First-principles data

| crystal | system | functional | remark | final-state energy relative to the isolated neutral passivated site and gas-phase HF [eV] |
|---|---|---|---|---|
| SiO2/Si(001) (model 3) | Si dangling bond (backed by three Si, a centre of the Pb family) near the interface, 0.9 Å into the Si from interface 1, total charge 0, reaction: Si-H + HF → Si-F + H2 | r2SCAN | one path at one site in one model; the products have a lower arrangement; not checked against measurements | -0.75 |